Calculated properties

Compound & Symmetry & Case & Functional & Remark & Electron work function [eV] \\
\hline
CaNiIn$_2$ & - & (001)-cut slab, about 8 Å thick & AM05 & - & 3.60 \\
rhombohedral IrRh$_2$Pt(11-20) & R-3m, No. 166 & 6.8 Å film & MS0 & - & 4.76 \\
cubic MoAl(1 1 0) & Fd-3m, No. 227 & 8.7 Å film & r²SCAN+D3(BJ)-ATM & - & 4.64 \\
Zr2FeSi2 & P4/mbm & (100) surface, 12.3 Å film & PBEsol & - & 3.79 \\
Ba2MoO4 & I4/mmm & (001) surface, 20.2 Å film & r2SCAN & doubtful: the cell, or its vacuum, may be too small for this result & 1.10 \\
hexagonal Fe$_2$Mo(10-10) & P6$_3$/mmc, No. 194 & 12.0 Å film & vdW-DF2 & - & 4.74 \\
orthorhombic NiCuAl(0 0 1) & Cmcm, No. 63 & 7.6 Å film & PBEsol & - & 4.80 \\
tetragonal Ti$_2$Mo$_2$Rh(1 1 0) & I4/mmm, No. 139 & 8.8 Å film & PBEsol & - & 4.47 \\
tetragonal MgIr$_8$(1 0 0) & I4/mmm, No. 139 & 8.2 Å film & HSE06 & - & 4.61 \\
tetragonal Pt$_2$Ni$_3$Al$_5$(1 0 1) & P4/mmm, No. 123 & 5.8 Å film & r2SCAN & - & 4.19 \\
Ba$_2$In$_3$Bi$_2$ & - & (100)-cut slab, about 12 Å thick (on the ordered crystal's own axes), with As for the outermost Bi & LDA & - & 3.45 \\
tetragonal Zr$_2$N(0 0 1) & I4$_1$/amd, No. 141 & 9.5 Å film & PBEsol & - & 3.29 \\